Calculated properties

When gaseous SnMe3(SiMe3) (name: trimethyl(trimethylsilyl)tin) is calculated with G0W0@ωB97X-D3(BJ)//ωB97X-D3(BJ) (remark: not checked against measurements), the ionisation energy of occupied level 2, counted from the highest, degenerate levels grouped is 9.8 eV, the ionisation energy of occupied level 3, counted from the highest, degenerate levels grouped is 11.0 eV, the ionisation energy of occupied level 4, counted from the highest, degenerate levels grouped is 13.5 eV, the ionisation energy of occupied level 5, counted from the highest, degenerate levels grouped is 13.8 eV, the ionisation energy of occupied level 6, counted from the highest, degenerate levels grouped is 14.3 eV and the ionisation energy of occupied level 7, counted from the highest, degenerate levels grouped is 14.7 eV.

When an O atom (bonded to 3 In and 1 Zn; 3.00 Å from the defect) at interstitial H (charge +1; as a hydroxyl; nearest metals Zn at 2.4 Å, Ga at 2.5 Å, Zn at 2.5 Å, In at 2.9 Å and In at 3.1 Å) in non-crystalline In–Ga–Zn oxide with [In]:[Ga]:[Zn] = 3:2:1 is calculated with r²SCAN (remark: such values missed their lab check; a learned potential made the glass; the sign means little, as η is near 1), the ¹⁷O NMR quadrupolar coupling parameter C_Q is -2.38 MHz and the asymmetry parameter of the nuclear quadrupole interaction is 0.92.